Simulation summary

Q: What does r2SCAN+U give for CrRhO4 (Cmmm)?
A: The Cr 3d orbital occupancy per atom is 4.0, the occupied Cr 3d band center relative to the Fermi level is -3.20 eV, the Rh 4d orbital occupancy per atom is 6.9, the occupied Rh 4d band center relative to the Fermi level is -3.50 eV, the O 2p orbital occupancy per atom is 4.8 and the occupied O 2p band center relative to the Fermi level is -4.05 eV.

Q: What does r2SCAN+rVV10 shifted to the HSE06 gap give for tetragonal Sr₄SbTe₂Br (#139)?
A: The static index of refraction (electronic only) is 2.42, the high-frequency relative permittivity is 5.86, the real part of the complex refractive index at 589 nm is 2.77, the Δn (long-wavelength limit) is 0.044, the optical birefringence at 589 nm is 0.009 and the direct optical absorption onset E_onset at 1 μm⁻¹ is 1.77 eV.

Task: estimate the r²SCAN result for CrAl4 (I4/m).
Answer: elastic shear modulus 49.8 GPa, elastic modulus (E) 127 GPa, Poisson's ratio 0.27, crystal density 3.53 g/cc, hydrostatic bulk modulus 92.4 GPa and universal anisotropy index (5G_V/G_R + K_V/K_R − 6) 0.88

Q: What does r²SCAN give for monoclinic Sr₇Au₅ (#12)?
A: The elastic shear modulus is 12.4 GPa, the elastic modulus (E) is 32.7 GPa, the Poisson's ratio is 0.32, the crystal density is 6.32 g/cc, the hydrostatic bulk modulus is 30.1 GPa and the universal anisotropy index (5G_V/G_R + K_V/K_R − 6) is 0.36.

Task: estimate the r²SCAN result for tetragonal Hf₂Pd₃Au (#99) (remark: metallic, and in good metals electrons carry most of the heat).
Answer: Pugh's ratio B/G 2.63, speed of longitudinal sound waves 4.33 km s⁻¹, shear wave velocity 2.18 km s⁻¹, mean sound speed 2.44 km s⁻¹, Debye temperature (Θ_D) 282 K and minimal lattice thermal conductivity (k_min) 0.73 W m⁻¹ K⁻¹

Task: estimate the r²SCAN result for PuScSn6 (P4/mmm).
Answer: mean atoms-in-molecules (AIM) basin volume for Pu 22.6 Å³, mean atoms-in-molecules (AIM) basin volume for Sc 13.4 Å³ and mean atoms-in-molecules (AIM) basin volume for Sn 27.3 Å³

Q: What does r2SCAN+rVV10 shifted to the HSE06 gap give for trigonal TlPbAsF₆ (#143)?
A: The static index of refraction (electronic only) is 1.82, the high-frequency relative permittivity is 3.32, the real part of the complex refractive index at 589 nm is 1.86, the Δn (long-wavelength limit) is 0.009, the optical birefringence at 589 nm is 0.004 and the V-number is 30.

Q: What does r²SCAN give for tetragonal Ba₃Sc₂O₅S (#123)?
A: The Pugh's ratio B/G is 2.12, the speed of longitudinal sound waves is 5.27 km s⁻¹, the shear wave velocity is 2.84 km s⁻¹, the mean sound speed is 3.17 km s⁻¹, the Debye temperature (Θ_D) is 361 K and the minimal lattice thermal conductivity (k_min) is 0.89 W m⁻¹ K⁻¹.